formula & space group & theory & theoretical direct gap Eg^dir [eV] \\
\hline
niobium oxide arsenate & C2/c, monoclinic & HSE06 & 4.34 \\